First-principles data

We ran DFT (PBEsol) on Nb2S5 (C2/m, no. 12) and found that its formation energy is -0.68 eV per atom.